Computed values

aqueous Ge(OH)-OGeOH + HCl reaction (Ge–O cleavage, GeO cluster model), with 3 extra water molecules treated explicitly, 1 mol L⁻¹ preassembled etchant, via an associative pathway
functional: LC-ωPBE-D3(BJ)/SMD//B3LYP-D4
remark: this method missed its lab check
G(first intermediate, adduct) − G(separated reactants) at 25 °C: -27.9 kJ mol⁻¹
ΔG of TS2 vs. separated reactants (H transfer, 25 °C): -10.6 kJ mol⁻¹
ΔG of the second intermediate vs. separated reactants (adduct, 25 °C): -16.9 kJ mol⁻¹
relative Gibbs energy of the third transition state (hydrogen transfer, 25 °C, separated reactants = 0): -10.7 kJ mol⁻¹
G_rel of the 3rd intermediate (adduct, T = 25 °C, zero at isolated reactants): -23.4 kJ mol⁻¹
Gibbs energy of the fourth transition state relative to the separated reactants (Ge-Cl forms and Ge-O breaks, 25 °C): -2.3 kJ/mol

clean (110)-oriented tungsten surface, one impact of a neutral 50 eV Ar atom, target at 0 K, bombarded at 30° to the normal, line of incidence 1.73 and 0.96 Å from two W atoms in the top surface plane, depth zero at the highest host atom, negative on the vacuum side
functional: r2SCAN molecular dynamics
remark: one trajectory, not a mean
projectile nearest-neighbour distance after 0.8 fs: 4.28 angstrom
projectile nearest-neighbour distance after 5 fs: 3.77 angstrom
projectile nearest-neighbour distance after 9.2 fs: 3.31 angstrom
projectile nearest-neighbour distance after 13.4 fs: 2.93 angstrom
projectile nearest-neighbour distance after 17.6 fs: 2.54 angstrom
projectile nearest-neighbour distance after 21.9 fs: 2.02 angstrom

orthorhombic hafnium disilicide (HfSi2) [Cmcm], C49, cell axes c < a < b, [010] tensile loading with transverse stresses relaxed to zero
functional: r²SCAN
remark: this method missed its lab check
ideal tensile strength σ_ideal at the first Cauchy stress maximum: 18.7 GPa
normalised ideal strength σid/E: 0.116

fourth transition state in the aqueous cleavage of the Si-N bond of SiF3-NHSiH3 (a cluster model of silicon nitride) by F⁻, 2 further explicit waters, etchant at 1 mol/L, associative path; at this point: Si-N breaks
functional: B3LYP-D4/C-PCM
Si(central)–N(leaving) bond length: 3.158 angstrom
imaginary frequency (absolute value): 69 cm⁻¹

amorphous In-Ga-Zn oxide (In:Ga:Zn = 3:1:2), In atom (bonded to 6 O; 3.12 Å from the defect) at an O vacancy with one H 3.6 Å away (charge -1; as H on metal; the missing O was bonded to 3 In and 1 Ga; the metals nearest to the vacant site are Zn at 1.5 Å, Ga at 1.6 Å, In at 2.5 Å, Zn at 2.8 Å and Zn at 3.5 Å)
functional: HSE06 on r2SCAN geometries
remark: such values missed their lab check, which had only other elements; a learned potential made the glass; it may ionize in a larger cell; metals trap two of the electrons, and in HSE06 such forms are almost never as stable as charge +1
¹¹⁵In quadrupolar coupling constant C_Q: 134 MHz

reaction Ni(CH2CHCH2)(Cp)* → Ni(cyclo[CCHCHCHCH])(CH2CHCH2)* + H* on Si-terminated NiSi2(111) precovered with 15.6 Ni per nm², slab area 1.15 × 10⁻¹⁴ cm² per cell
functional: rev-vdW-DF2
remark: this method missed its lab check on clean surfaces' barriers
activation energy (Ea) relative to the adsorbed reactant state: 1.03 eV
saddle-point energy with respect to the gaseous reactant: -1.44 eV

Ir(111) with no preadsorbed species, band of the bend of OH bonded to two Ir (2 modes per cell) at the reacting site before the step OH* → O* + H* (earlier: OH is adsorbed alone), computational cell 1.0 nm² in area
functional: r2SCAN+rVV10
remark: such values missed their lab check in r2SCAN+rVV10
lowest harmonic normal-mode frequency within the band: 743 cm⁻¹
harmonic wave number of the uppermost mode in the band: 753 cm⁻¹

vitreous Y2O3, one H2 molecule
functional: transition-state theory on rev-vdW-DF2 on r2SCAN+rVV10 geometries
remark: not checked against measurements; a learned potential made the glass; for the intact gas, which may also react with the glass; uncertain by an order of magnitude or more; a real film may be far more permeable; in some cells counted from a lower form of the glass, or a lower path may be missing
log10 P (P in mol m⁻¹ s⁻¹ Pa⁻¹, dilute gas, 25 °C, median of 5 cells): -42.6
log10 P (P in mol m⁻¹ s⁻¹ Pa⁻¹, dilute gas, 200 °C, median of 5 cells): -31.9
log10 P (P in mol m⁻¹ s⁻¹ Pa⁻¹, dilute gas, 400 °C, median of 5 cells): -26.5